Compound & Case & Method & Remark & Result \\
\hline
gaseous Ir(C5Me5)(CO)2 & name: dicarbonyl(pentamethylcyclopentadienyl)iridium & r²SCAN-D4//ωB97X-D3(BJ) & not checked against measurements; the ion is at best metastable; a dipole-bound anion wouldn't show in this basis & adiabatic EA 0.29 eV \\
gaseous guan & name: the neutral radical of the N,N'-diisopropyl-2-dimethylamidoguanidinato ligand & r²SCAN-D4//ωB97X-D3(BJ) & this method's mean absolute error is over its lab check's limit & adiabatic EA 1.88 eV \\
gaseous GeH2MeCl & name: chloro(methyl)germane & CCSD(T)//ωB97X-D3(BJ) & not checked against measurements; the ion is at best metastable; a dipole-bound anion wouldn't show in this basis & adiabatic EA -0.12 eV \\
gaseous Mo(CO)5(PH3) & name: pentacarbonyl(phosphine)molybdenum & ωB97M-V//ωB97X-D3(BJ) & not checked against measurements; the ion is at best metastable & adiabatic EA 0.30 eV; anion vertical detachment energy 0.44 eV \\
gaseous HfCpBr2 & name: dibromo(cyclopentadienyl)hafnium & ωB97M-V//ωB97X-D3(BJ) & not checked against measurements; a ground state's spin is unsure & adiabatic EA 0.82 eV; anion vertical detachment energy 0.99 eV \\
gaseous Ru(CO)4(PH3) & name: tetracarbonyl(phosphine)ruthenium & r²SCAN-D4//ωB97X-D3(BJ) & not checked against measurements; the ion is at best metastable & adiabatic EA 0.69 eV; anion vertical detachment energy 1.84 eV \\
gaseous Hhfac & name: hexafluoroacetylacetone (enol) & PBE0-D3(BJ)//ωB97X-D3(BJ) & this method's mean absolute error is over its lab check's limit & adiabatic EA 1.76 eV \\
gaseous AlF3(OMe2) & name: (dimethyl ether)trifluoroaluminium & PBE0-D3(BJ)//ωB97X-D3(BJ) & not checked against measurements; the ion is at best metastable; a dipole-bound anion wouldn't show in this basis & adiabatic electron affinity (AEA) with the anion as a loose complex of fragments -0.17 eV \\
gaseous BF2I & name: difluoroiodoborane & CCSD(T)//ωB97X-D3(BJ) & not checked against measurements & adiabatic EA 0.29 eV; anion vertical detachment energy 1.87 eV \\
gaseous SiMe & name: methylsilicon & r²SCAN-D4//ωB97X-D3(BJ) & this method's mean absolute error is over its lab check's limit & adiabatic EA 1.00 eV \\
gaseous C6F4 (SMILES Fc1c#cc(F)c(F)c1F) & - & ωB97M-V//ωB97X-D3(BJ) & not checked against measurements & adiabatic EA 2.15 eV \\
gaseous ZrCl(OiPr) & name: chloro(isopropoxo)zirconium & ωB97M-V//ωB97X-D3(BJ) & not checked against measurements; a ground state's spin is unsure & adiabatic EA 1.14 eV \\
gaseous Pt(PMe3) & name: (trimethylphosphine)platinum & PBE0-D3(BJ)//ωB97X-D3(BJ) & not checked against measurements; more diffuse functions might bind the anion more & adiabatic EA 0.25 eV; anion vertical detachment energy 0.31 eV \\
gaseous GaH3(NMe3) & name: trihydrido(trimethylamine)gallium & CCSD(T)//ωB97X-D3(BJ) & not checked against measurements; the ion is at best metastable; a dipole-bound anion wouldn't show in this basis & adiabatic electron affinity (AEA) with the anion as a loose complex of fragments -0.68 eV \\
gaseous InMe(AsH3) & name: (arsine)(methyl)indium & ωB97M-V//ωB97X-D3(BJ) & not checked against measurements; more diffuse functions might bind the anion more & adiabatic EA 0.08 eV; anion vertical detachment energy 0.19 eV \\
gaseous GaH(NH2)2 & name: diamidohydridogallium & r²SCAN-D4//ωB97X-D3(BJ) & not checked against measurements; the ion is at best metastable & adiabatic EA -0.17 eV; anion vertical detachment energy 0.57 eV \\
gaseous Mo(tBu)F4 & name: (tert-butyl)tetrafluoromolybdenum & ωB97M-V//ωB97X-D3(BJ) & not checked against measurements & adiabatic EA 2.79 eV \\
gaseous TeO2 & name: tellurium dioxide & B2GP-PLYP-D3(BJ)//ωB97X-D3(BJ) & - & adiabatic EA 2.11 eV \\
gaseous ZrI3 & name: zirconium triiodide & CCSD(T)//ωB97X-D3(BJ) & not checked against measurements; a ground state's spin is unsure & adiabatic EA 1.76 eV \\
gaseous GeCl(C2H4) & name: chloro(ethylene)germanium & ωB97M-V//ωB97X-D3(BJ) & not checked against measurements & adiabatic EA 1.93 eV \\
gaseous SiH2Me & name: dihydrido(methyl)silicon & CCSD(T)//ωB97X-D3(BJ) & - & adiabatic EA 1.12 eV \\
gaseous Ru(EtCp)(dmpd) & name: (2,4-dimethylpentadienyl)(ethylcyclopentadienyl)ruthenium (DER) & PBE0-D3(BJ)//ωB97X-D3(BJ) & not checked against measurements; the ion is at best metastable & EA_ad (rearranged anion structure) -0.51 eV; vertical detachment energy (VDE) of the structurally rearranged anion 1.13 eV \\
gaseous WSCl & name: chlorosulfidotungsten & CCSD(T)//ωB97X-D3(BJ) & not checked against measurements; a ground state's spin is unsure & adiabatic EA 2.12 eV; anion vertical detachment energy 2.16 eV \\
gaseous Ir(PH3) & name: (phosphine)iridium & ωB97M-V//ωB97X-D3(BJ) & not checked against measurements; a ground state's spin is unsure & adiabatic EA 0.52 eV; anion vertical detachment energy 0.56 eV \\